{"compound": "β-Si3N4(0001) functionalized with NH2 at 6.0/nm² and NH at 6.0/nm²", "system": "band of the rock of NH2 bonded to Si (mixed with the motion of the slab's own bonds; 7 modes per cell) at the reacting site before the step N-H* + HfI4 → N-HfI3* + HI, 1.5 nm² cell", "method": "r2SCAN+rVV10", "remark": "such values missed their lab check in r2SCAN+rVV10", "intensity-weighted band center in the harmonic approximation [cm^-1]": 877, "harmonic frequency of the deuterated isotopologue (D replacing H) [cm^-1]": 703}
{"compound": "interstitial H near the Si3N4/GaN interfaces on both polar faces", "system": "2.7 Å into the amorphous Si3N4 from interface 1, the Ga face, (0001), of GaN against Si3N4, bonded to 1 N at charge +2, bonded to 1 Si at charge -1", "method": "r2SCAN", "remark": "one site in one model; the defect moves or rebonds away from this site; the H stays a proton, with its electrons on the stack's own atoms; its depth differs with its charge; the same calculation in HSE06 missed its lab check", "Hubbard U of the defect level, U_eff, with q = 0 as the middle charge state [eV]": -0.69}
{"compound": "Pt2Si", "space_group": "I4/mmm, tetragonal", "system": "free-standing (001) slab, 0.7 nm thick,, 5 atomic layers, both faces Si-terminated, 300 K, current along [010]", "method": "PBEsol + non-self-consistent spin-orbit coupling on rescaled r2SCAN geometries", "remark": "not checked against measurements", "ballistic conductance per unit width [G₀/nm]": 5.41, "conductance per unit cross-section in the ballistic limit [×10¹⁵ S/m²]": 0.605, "(G_bal/A)/(G_bal/A)_bulk": 1.26, "conductivity normalised by its bulk value at the same constant τ": 0.714}
{"compound": "the reaction Si2Cl6* → SiCl2SiCl3* + Cl* on Ni-terminated δ-Ni2Si(100) (axes b < a < c) precovered with 13.4 Si per nm²", "system": "1.05 nm² cell", "method": "harmonic transition-state theory on r2SCAN+rVV10//rev-vdW-DF2", "remark": "the same calculation in rev-vdW-DF2 missed its lab check on clean surfaces' barriers; the saddle is mainly another motion than the bond's breaking; may be too fast, as any rise to the separated fragments isn't counted", "log10 of the rate constant of the forward reaction in s⁻¹ at 200 °C": 6.7, "log10 of the rate constant of the forward reaction in s⁻¹ at 300 °C": 7.6, "log10 of the rate constant of the forward reaction in s⁻¹ at 400 °C": 8.3, "base-10 logarithm of the reactive sticking coefficient at 300 °C": -4.5}
{"compound": "In-Ga-Zn oxide (amorphous, 2:1:3 metal atomic ratio)", "system": "O atom (neighbours Ga at 1.87 Å (which has 4 O), In at 2.22 Å (5 O), In at 2.22 Å (5 O), In at 2.23 Å (6 O)), defect-free, quenched sample 3, 1 eV broadening, energy scale calibrated to ZnO's measured peak", "method": "r2SCAN with a full core hole", "remark": "such values missed their lab check; a learned potential made the glass", "X-ray absorption onset E_onset at the O K edge (0.25 Mb criterion) [eV]": 531.73, "O K-edge XAS centroid (528–548 eV) [eV]": 538.46, "X-ray absorption peak energy E_p (O K edge, 1st of 4 peaks) [eV]": 533.9, "E_peak (O K-edge XAS, 2nd of 4 peaks) [eV]": 536.3, "E_peak (O K-edge absorption, peak 3 of 4) [eV]": 539.1, "X-ray absorption peak energy E_p (O K edge, 4th of 4 peaks) [eV]": 544.6}
{"compound": "BAs", "space_group": "F-43m, cubic", "system": "in shear on (001) along [110], other stresses relaxed", "method": "r2SCAN", "remark": "not checked against measurements", "critical engineering shear strain at the stress peak [%]": 26.2}
{"compound": "outward diffusion of B at the Mo(100) surface", "system": "1.3 B atoms/nm², from its most stable site up to 2.15 Å deep to that on the surface", "method": "RPBE on rescaled rev-vdW-DF2 geometries", "remark": "not checked against measurements; a host atom moved far off its site; metastable, as a structure with a displaced host atom lies lower; the saddle leads to a state with a displaced host atom", "overall energy barrier without zero-point correction [eV]": 0.53}
{"compound": "wurtzite-type AlN doped with titanium on 2.08% of the cation sites and carbon on 2.08% of the anion sites", "system": "stress-free, one quasi-random Al47TiCN47 cell, uniform polarization reversal through the layered hexagonal structure", "method": "r2SCAN+rVV10", "remark": "not checked against measurements", "ferroelectric switching barrier [meV per formula unit]": 214.8, "E_reversed − E_initial (dopants fixed in place) [meV per formula unit]": 8.0, "ferroelectric polarization P_s along c, half of the total reversal 2P_s [μC/cm2]": 134.0}
{"compound": "In-Ga-Zn oxide (amorphous, 3:2:1 metal atomic ratio)", "system": "O atom (bonded to 2 In and 1 Ga at 1.85 to 2.10 Å), defect-free, quenched sample 5", "method": "r2SCAN with semicore states", "remark": "such values missed their lab check; a learned potential made the glass", "¹⁷O quadrupolar coupling constant C_Q [MHz]": 5.58}
{"compound": "(0001) face of hexagonal-phase La2O3 after hydroxylation, with OH at an areal density of 10.0 nm⁻²", "system": "Cl atom (in ClF, which has no bond to the surface; bonded to F; accepting an H bond from O) of reacted ClF3 (split into ClF2 (on La) and F (on La)), coverage 0.83 per nm²", "method": "HSE06 ΔSCF on r2SCAN+rVV10 geometries", "remark": "its lab check passed, but had no case like this; one of several forms of this termination; the surface is metastable, as it has a lower form; other products may be lower; a little less sure, as it converged slowly", "Cl 2p3/2 BE (vs. E_vac of the adsorbate-free surface, one-point calibration to experiment) [eV]": 205.06}
{"compound": "subsurface O_i beneath Al/Co-terminated CoAl(110)", "system": "the most weakly bound atom of an adsorbed layer of 4.4 O atoms/nm² (3 per cell), with the others left on the surface, most stable site 2.15 to 4.3 Å deep", "method": "BEEF-vdW on rescaled rev-vdW-DF2 geometries", "remark": "the same calculation in rev-vdW-DF2 missed its lab check on pure metals; magnetic, but relaxed without spin", "energy relative to the O adatom [eV]": 3.19}
{"compound": "diffusion of the interstitial C along the Σ9 (221)[1-10] symmetric tilt grain boundary in CsCl-type NiAl", "method": "PBEsol", "remark": "not checked against measurements", "energy of the defect at the boundary minus that of the same defect in bulk NiAl [eV]": -1.06}
{"compound": "fluorine substituting for oxygen in amorphous gallium zinc oxide with Ga:Zn = 2:1", "system": "at an O site originally bonded to Ga at 1.82 Å, Ga at 1.95 Å, Zn at 1.98 Å, Fermi level at the conduction band minimum, against ½F2 and ½O2", "method": "HSE06", "remark": "a learned potential made the glass; not checked against measurements; one site in one model; includes a lasting rearrangement of the glass", "E_form, charge state -1 [eV]": 0.17}
{"compound": "α-cristobalite SiO2(101) with 2.4 OSiMe3 and 2.4 OH per nm²", "system": "C atom (in a molecule with no bond to the surface; bonded to 3 H and N; one of 2 alike) of intact adsorbed 1,3-dimethylimidazol-2-ylidene, coverage 0.61 per nm²", "method": "HSE06 ΔSCF on r2SCAN+rVV10 geometries", "remark": "not checked against measurements; one of several forms of this termination", "core-level C 1s binding-energy shift (relative to C bonded to 3 H and N in gaseous IMe) [eV]": -0.56}
{"compound": "sapphire (Al2O3)", "system": "defect pair of Mg on the Al site and C on the O site (Mg(Al)–C(O)), in its lowest form at each charge", "method": "r2SCAN", "remark": "the supercell may bias an open shell's anisotropy; not checked against measurements", "lowest principal elastic dipole moment at charge 0 (positive sign: defect expands the lattice) [eV]": 7.7, "median of the three elastic dipole tensor eigenvalues for the defect with charge 0 (positive when the crystal tends to expand) [eV]": 13.8, "elastic dipole tensor, max. principal value (q = 0, > 0 for expansion) [eV]": 23.9}
{"compound": "dissociation of adsorbed SiH3CH3 into adsorbed CH3 and SiH3 on Si-terminated Mo3Si(110) with 7.4 preadsorbed Br atoms per nm²", "system": "1.35 nm² cell", "method": "RPBE//rev-vdW-DF2", "remark": "the top lies below the separated reactants or products", "apparent activation energy relative to the gas-phase reactant [eV]": 2.45}
{"compound": "solid In3(C2H6Sb)3(Me)6 (C2H6Sb has SMILES [CH3][Sb-][CH3])", "system": "molecular crystal, space group P21/c, 4 formula units per primitive cell", "method": "r2SCAN+rVV10//rev-vdW-DF2", "remark": "the same calculation in rev-vdW-DF2 missed its lab check on differences between like compounds; melting and decomposition are ignored; a very soft mode may overstate the entropy and pressure", "log₁₀(P_sat/Pa) at 100 °C": 0.5}
{"compound": "single Pb adatom on TiN(111) with 1 ML of O occupying the sites of the next N layer", "method": "rev-vdW-DF2", "remark": "the same calculation in r2SCAN+rVV10 missed its lab check on barriers; an idealized termination", "minimum activation energy for surface diffusion by hopping [eV]": 0.271}
{"compound": "Ir(EtCp)(cod) adsorbed on Ir(100)", "system": "cod: 1,5-cyclooctadiene", "method": "detailed balance with unit sticking on optB88-vdW//rev-vdW-DF2", "remark": "the same calculation in rev-vdW-DF2 missed its lab check on binding energies", "log10 of the thermal desorption rate constant k_des in s⁻¹ at 200 °C": -1.1, "log10 of the thermal desorption rate constant k_des in s⁻¹ at 300 °C": 2.2, "log10 of the thermal desorption rate constant k_des in s⁻¹ at 400 °C": 4.5}
{"compound": "MFM capacitor at V = 0 (film: Pca21 Hf0.5Zr0.5O2 (001), both electrodes: W (110))", "system": "8 cation planes thick, ordered alloy, bcc W strained to fit the film, abrupt single-domain model, polarization counted from cubic fluorite, with 1/2 H added for each outermost cation at its top interface, polarized toward the top interface", "method": "TASK on r2SCAN+rVV10 geometries", "remark": "not checked against measurements", "top-interface CBO shift from the stoichiometric-interface value [eV]": -0.18}
{"compound": "rock-salt TaC", "space_group": "Fm-3m", "system": "Cu migration by the vacancy mechanism, path: the lowest for long-range travel, on Ta's site, paired with a vacancy of Ta", "method": "PBEsol", "remark": "a rival form or path lies close; not checked against measurements", "lowest principal value of the elastic dipole difference, saddle point minus orientation-averaged ground state (positive = expansive) [eV]": 5.5, "ΔP_2 (ΔP_1 ≤ ΔP_2 ≤ ΔP_3), principal values of the saddle-point elastic dipole minus the orientation-averaged ground-state dipole, positive = expansive [eV]": 11.8, "ΔP_max, largest principal elastic dipole of the transition state after subtracting the orientation-averaged ground-state dipole (positive for dilatation of the crystal) [eV]": 27.7}
{"compound": "CdTe", "space_group": "F-43m, cubic", "system": "undissociated screw dislocation with interstitial Cu at its core,, Burgers vector 1/2⟨110⟩, line along ⟨110⟩, core structure: shuffle set, in the middle of a six-membered ring, one defect per 18.5 Å of line", "method": "HSE06 on r2SCAN geometries", "remark": "the same calculation in r2SCAN missed its lab check in Si; the core shifts or is rebuilt, so it depends on the defects' spacing", "segregation energy to the dislocation for charge state +1, sign chosen so that positive means attraction [eV]": 0.73}
{"compound": "MgO", "system": "defect pair of F on the O site and B on the Mg site (F(O)–B(Mg)), charge +1, spin 1/2, about Cs symmetry, nucleus: O with 6 Mg at 2.04 to 2.13 Å, 4.19 Å from the atom with the most spin, mean of 2 alike", "method": "r2SCAN on HSE06 geometries", "remark": "in a test radical the isotropic part was over 25% off the all-electron value", "¹⁷O isotropic hyperfine coupling constant [MHz]": -5.75, "anisotropic ¹⁷O hyperfine coupling constant b (A∥ = a + 2b) [MHz]": -0.41}
{"compound": "the reaction Ru(dmbd)(CO)3* → Ru(dmbd)(CO)2* + CO* on Ru(10-15) precovered with 11.8 H per nm²", "system": "1.69 nm² cell, dmbd: 2,3-dimethylbutadiene", "method": "rev-vdW-DF2", "remark": "this method missed its lab check on clean surfaces' barriers; an adsorbed state may be short-lived; it may split as it lands", "E_a from the adsorbed reactant [eV]": 0.18}
{"compound": "Ni3Si", "space_group": "Pm-3m, cubic", "system": "Co on the Si site (Co(Si)), rich limits set by the pure elements or spontaneous vacancies, ignoring other compounds", "method": "PBEsol on r2SCAN geometries", "remark": "not checked against measurements", "defect formation energy of dissolved Co, Ni-rich chemical potentials, bulk Co reference [eV]": 0.65, "defect formation energy of dissolved Co, Si-rich chemical potentials, bulk Co reference [eV]": 2.77}
{"compound": "hydroxylated wurtzite ZnO(0001), with 5.6 bridging OH per nm²", "system": "reaction O-H* + Zn(iPr)2 → O-Zn(iPr)* + C3H8 (first ligand exchange), 1.08 nm² cell", "method": "r2SCAN+rVV10", "remark": "the polar slab has an unscreened field", "ZPE contribution to the surface reaction barrier E_a, referenced to the adsorbed reactant [eV]": -0.11, "change in the transition-state energy on including ZPE, versus separated reactants [eV]": -0.12, "ZPE correction to the adsorption energy of the unreacted adsorbed state [eV]": -0.01, "ZPE(separated products) − ZPE(separated reactants) [eV]": 0.02}
{"compound": "adsorbate-free Ti(0001) surface", "system": "ordered monolayer of the amine C10H6F17N (R-NH2 → RNH2*, R = 1H,1H,2H,2H-perfluorodecyl), 2.69 molecules per nm², 1 per cell", "method": "optB88-vdW on rev-vdW-DF2 geometries", "remark": "not checked against measurements; r2SCAN+rVV10's magnetism here may be an artefact; without spin, though the layer may be magnetic", "reaction energy per molecule relative to the uncoated surface and gas-phase molecules (negative = favorable) [eV]": -2.35}
{"compound": "4H-SiC", "space_group": "P6_3mc, hexagonal", "system": "defect pair of Mg on the Si site and B on the Si site (Mg(Si)–B(Si)), 4H polytype, charge -2, spin 1/2, on the quasi-cubic site of Si and the quasi-cubic site of Si, about C1 symmetry, nucleus: Si with 4 C at 1.87 to 1.90 Å, 1.87 Å from the atom with the most spin", "method": "r2SCAN on HSE06 geometries", "remark": "the isotropic part lacks core polarization", "²⁹Si isotropic hf coupling (A_xx + A_yy + A_zz)/3 [MHz]": 30.6, "axial component b of the ²⁹Si hyperfine tensor (A∥ = a + 2b) [MHz]": 0.73}
{"compound": "amorphous InGaZnO4 with 6.9 OH per nm²", "system": "band of the Ga-O stretch of OH bonded to Ga (the higher in wavenumber of 2 such; one mode per cell) at the reacting site before the step O-ZrCl3* + H2O → O-ZrCl2(OH)* + HCl (earlier: ZrCl4 binds at O-H and loses Cl as HCl), 1.2 nm² cell", "method": "r2SCAN+rVV10", "remark": "one small patch, and a learned potential made the glass; other bonds also changed, which the equation doesn't show", "average interatomic distance in the bonds that stretch [Å]": 1.793, "k_∥ (Cartesian, interatomic, along the bond) [eV/Å²]": 19.2}
{"compound": "Ni2Al3", "space_group": "P-3m1, trigonal", "system": "Sc impurity, rich limits set by the pure elements or spontaneous vacancies, ignoring other compounds", "method": "RPBE on r2SCAN geometries", "remark": "the same calculation in r2SCAN missed its lab check; this route is in doubt", "activation energy for Al-vacancy-mediated diffusion at equilibrium under Ni-rich conditions, referenced to the most stable site [eV]": 2.35, "equilibrium activation energy Q for diffusion via Al vacancies in the Al-rich limit, measured from its lowest-energy site [eV]": 3.34}
{"compound": "the reaction SiH2I2* → SiHI2* + H* on Si/Ti-terminated Ti5Si3(0001)", "method": "rev-vdW-DF2", "remark": "not checked against measurements; the program warned about an electronic state; an adsorbate has partly split", "reaction energy at infinite separation of the adsorbed species [eV]": -1.29}
{"compound": "chlorine-passivated Si0.5Ge0.5(100)-2×1 surface with a single Cl bonded to every dimer atom", "system": "etch step (*Si)SiCl3 + *Ge-Cl → *Si-*Ge + SiCl4(g), where the two that stay were already bonded before the step (SiCl4 leaving, with a neighbour's Cl; once the site has reacted with 2 Cl2), at the Si that starts bonded to Cl at 2.05, Cl at 2.05, Cl at 2.06 and Si at 2.46 Å, whose 2.46 Å bond breaks, 1.22 nm² cell", "method": "RPBE//r2SCAN+rVV10", "remark": "r2SCAN+rVV10 missed its lab check on barriers; includes the strain of a crowded layer; one random arrangement of the alloy", "kinetic barrier [eV]": 0.07}